slab model of the orthorhombic Pca21 ZrO2 (011) surface (free-standing, 8 cation layers), polar axis c, 1×2 cell, with 1 × (F⁻ added on the positive face and O replaced by F on the negative face) per 76 Å² cell
functional: r²SCAN+rVV10
remark: not checked against measurements; includes the effect of the field from its faces' net charge; it may have no barrier to the lower form; only metastable
excess stress per surface in the direction of the 5.27 Å cell edge (positive values tensile): 0.34 N/m
surface excess stress per side of the slab, at right angles to the 5.27 Å cell axis (negative if compressive): 4.14 N/m
magnitude of the excess shear force per unit length per face along the 5.27 Å cell edge: 0.48 N/m